Simulation summary

When Fm-3m K2Pt(110) on Pm-3m BaSnO3(110) is calculated with r2SCAN+rVV10, the work of separation is 1.39 J/m², the shortest distance across is 2.47 Å and the interface dipole is -2.49 eV.
We ran r2SCAN+rVV10 on P4/mmm FePt(101) on P63/mmc Ru(0001) and found that its work of separation is 4.96 J/m², its shortest distance across is 2.65 Å and its contact potential is -0.351 eV.